DFT results

Q: What does DFT-PBEsol give for the (100) surface plane of TiPrNaO4 (P4/nmm) (3.7 Å slab)?
A: The specific surface energy is 0.7 J/m^2.

Q: What does DFT (LDA) give for the (100) surface of MgNiIn (Pnma) (12.8 Å film) (remark: doubtful: it includes the strain energy of another functional's geometry)?
A: The specific surface energy is 1.4 J/m^2.

Q: What does WC give for the (001) surface plane of In2Ni2Sr (C2/m) (9.6 Å slab) (remark: doubtful: it includes the strain energy of another functional's geometry)?
A: The specific surface energy is 1.2 J/m^2.

Task: estimate the MACE-MPA-0 (machine-learned potential) result for the (110) surface plane of AuRh2La2 (Cmmm) (3.8 Å slab).
Answer: specific surface energy 0.9 J/m^2

Q: What does MACE-MPA-0 (machine-learned potential) give for the (10-10) surface of Fe2Co2PtNi (P-3m1) (7.0 Å film) (remark: doubtful: the cells may differ in a second way, such as a distortion that only some of them made, so their differences needn't come from the stated change)?
A: The specific surface energy is 1.8 J/m^2.

Task: estimate the DFT-HSE06 result for the (010) surface plane of CoAsS (Pmn2_1) (9.1 Å slab) (remark: doubtful: it includes the strain energy of another functional's geometry).
Answer: specific surface energy 2.1 J/m^2

Task: estimate the DFT-HSE06 result for the (010) surface of Al2O3 (P21/c) (6.0 Å film).
Answer: specific surface energy 1.1 J/m^2
Experiment gives Al2O3 (phase not stated) a mean surface energy of 0.905 J/m² (polycrystal).

Task: estimate the HISS result for the (110) surface of Ca2AgIn (Fm-3m) (7.9 Å film) (remark: doubtful: it includes the strain energy of another functional's geometry).
Answer: specific surface energy 0.7 J/m^2

Task: estimate the DFT-r2SCAN result for the (11-20) surface plane of AuSrP (P-6m2) (10.6 Å slab).
Answer: specific surface energy 0.9 J/m^2

Q: What does r2SCAN+D3(BJ) give for the (10-10) surface plane of Zn3Pd2Sc3 (P-62m) (17.9 Å slab)?
A: The specific surface energy is 1.9 J/m^2.

Q: What does vdW-DF2 give for the (10-10) surface plane of Zn2Ni6Ge (P-62m) (11.7 Å slab) (remark: doubtful: it includes the strain energy of another functional's geometry)?
A: The specific surface energy is 1.2 J/m^2.

Q: What does PET-MAD-S 1.6 (machine-learned potential) give for the (100) surface plane of ZnAu5Sr (I-4m2) (7.1 Å slab)?
A: The specific surface energy is 0.9 J/m^2.

Q: What does DFT (LDA) give for the (11-20) surface of Al4NP3 (R3m) (7.4 Å film) (remark: doubtful: it includes the strain energy of another functional's geometry)?
A: The specific surface energy is 0.7 J/m^2.

Task: estimate the MS1 result for the (101) surface of SrMg3La2 (P4/mmm) (15.1 Å film) (remark: doubtful: it includes the strain energy of another functional's geometry).
Answer: specific surface energy 0.8 J/m^2

Q: What does r2SCAN+rVV10 give for the (100) surface plane of ordered Ta0.5Nb1.5C (Pmn2_1) (7.7 Å slab)?
A: The specific surface energy is 3.6 J/m^2.

Q: What does DFT-PBEsol give for the (110) surface plane of B2 UAs (12.2 Å slab)?
A: The specific surface energy is 1.2 J/m^2.

Task: estimate the DFT (LDA) result for the (100) surface plane of PtPdCaGe2 (P4/nmm) (4.3 Å slab) (remark: doubtful: it includes the strain energy of another functional's geometry).
Answer: specific surface energy 1.2 J/m^2

Task: estimate the MACE-MPA-0 (machine-learned potential) result for the (11-20) surface plane of ordered InP0.25As0.75 (R-3m) (9.9 Å slab).
Answer: specific surface energy 0.5 J/m^2

Q: What does MACE-MPA-0 (machine-learned potential) give for the (11-20) surface plane of Bi2La3Te (P-3m1) (4.6 Å slab)?
A: The specific surface energy is 0.7 J/m^2.

Task: estimate the DFT (LDA) result for the (001) surface plane of SnAg8 (I4/mmm) (4.1 Å slab) (remark: doubtful: it includes the strain energy of another functional's geometry).
Answer: specific surface energy 1.2 J/m^2

Task: estimate the r2SCAN+SOC result for the (001) surface of ZrIr2Si (Cmcm) (6.9 Å film).
Answer: specific surface energy 2.9 J/m^2

Q: What does DFT-r2SCAN give for the (001) surface plane of SnSr2 (Pnma) (15.0 Å slab)?
A: The specific surface energy is 0.6 J/m^2.

Q: What does BEEF-vdW give for the (010) surface plane of Pd2CoHf6 (Amm2) (20.6 Å slab) (remark: doubtful: it includes the strain energy of another functional's geometry)?
A: The specific surface energy is 1.5 J/m^2.

Q: What does DFT (LDA) give for the (110) surface plane of GaNaO2 (I-42d) (3.7 Å slab)?
A: The specific surface energy is 1.0 J/m^2.